Computed values

gas-phase reaction SiCl3(Me-amd) → SiCl2(Me-amd) + Cl, Me-amd: N,N'-dimethylacetamidinato by ωB97M(2)//PBE0-D3(BJ) => bond dissociation enthalpy at 298 K 454.5 kJ/mol
gas-phase reaction PH2(NCO) → PH2 + NCO by r2SCAN-D4//PBE0-D3(BJ) (remark: not checked against measurements) => bond dissociation enthalpy at 298 K 332.8 kJ/mol
the gas-phase reaction InMe2(SH) → InMe2 + SH by r2SCAN-D4//PBE0-D3(BJ) (remark: not checked against measurements) => bond dissociation enthalpy at 298 K 325.0 kJ/mol
gas-phase reaction In(NEtMe)3 → In(NEtMe)2 + NEtMe by ωB97M(2)//PBE0-D3(BJ) (remark: not checked against measurements) => bond dissociation enthalpy at 298 K 238.7 kJ/mol